DFT results

| Crystal | Space group | System | lab value | Theory | Remark | E_surf [J m-2] |
|---|---|---|---|---|---|---|
| AuCuSn2 | Pnnm, orthorhombic | (010) face, 14.6 Å film | - | optB88-vdW | doubtful: it includes the strain energy of another functional's geometry | 0.76 |
| In3GaTe4 | I-42m, tetragonal | (100) face, 16.4 Å film | - | PET-OMat-S (machine-learned potential) | - | 0.10 |
| Ba2LaTaO6 | C2/m | (010) surface, 6.1 Å film | - | GGA-PBE | - | 0.99 |
| MnFe6 | C2/m, monoclinic | (100) face, 13.1 Å film | - | GGA-PBEsol | - | 3.09 |
| dilithium metasilicate | Cmc21, orthorhombic | (110) face, 14.0 Å film | - | r²SCAN | - | 1.09 |
| PtNiGe2 | P21/m | (010) surface, 7.2 Å film | - | PET-MAD-S 1.6 (machine-learned potential) | - | 1.41 |
| galena (lead monosulfide) | Fm-3m, cubic | (110) face, 10.6 Å film | - | revPBE | doubtful: it includes the strain energy of another functional's geometry | 0.37 |
| NiAl2 | Immm, orthorhombic | (001) face, 8.0 Å film | - | DFT-LDA | - | 1.76 |
| Cd3Hg2Te5 | I-4m2, tetragonal | (100) face, 4.6 Å film | - | PBE+D4 | doubtful: it includes the strain energy of another functional's geometry | 0.29 |
| TiVMnFe | P4mm | (110) surface, 4.1 Å film | - | PET-OMat-S (machine-learned potential) | - | 2.49 |
| lithium gallium ditelluride | R3m, rhombohedral | (11-20) face, 6.5 Å film | - | GGA-PBEsol | - | 0.25 |
| copper monoxide | P42/mmc, tetragonal | (101) face, 10.3 Å film | - | GGA-PBE | - | 0.60 |
| V3GeN | Cmcm | (110) surface, 5.7 Å film | - | PET-OMAD-S (machine-learned potential) | - | 2.36 |
| FeCu | P4/mmm, tetragonal | (110) face, 8.7 Å film | - | MACE-MPA-0 (machine-learned potential) | - | 1.73 |
| bcc molybdenum | - | (110) face, 15.6 Å film | Mo (bcc, Im-3m): mean surface energy 2.2 J/m² | r²SCAN | - | 3.10 |
| rhombohedral diindium trioxide | - | (0001) face, 12.3 Å film | - | r2SCAN+rVV10 | doubtful: it includes the strain energy of another functional's geometry | 1.49 |
| caesium hexafluorobismuthate | R-3, rhombohedral | (11-20) face, 12.0 Å film | - | GGA-PBEsol | - | 0.07 |
| WTiO4 | I-4m2, tetragonal | (100) face, 5.8 Å film | - | GGA-PBEsol | - | 1.48 |
| rock-salt yttrium(III) nitride | - | (001) face, 14.6 Å film | - | PET-OMat-S (machine-learned potential) | - | 1.01 |
| LiSbTe2 | P-3m1, trigonal | (10-10) face, 14.8 Å film | - | PET-OMAD-S (machine-learned potential) | - | 0.25 |
| In3PAsSb | Cm, monoclinic | (010) face, 6.5 Å film | - | PET-MAD-S 1.6 (machine-learned potential) | - | 0.60 |
| h-magnesium monoxide | - | (0001) face, 6.3 Å film | MgO (Fm-3m): surface energy 1.2 J/m² (single crystal, solid-vapour) | rigid-ion Morse (force field) | - | 0.88 |
| lithium zinc thiophosphate | I-4, tetragonal | (100) face, 11.4 Å film | - | GGA-PBE | doubtful: it includes the strain energy of another functional's geometry | 0.32 |
| bismuth oxyselenide | I4/mmm, tetragonal | (101) face, 11.1 Å film | - | PET-OMat-S (machine-learned potential) | - | 0.37 |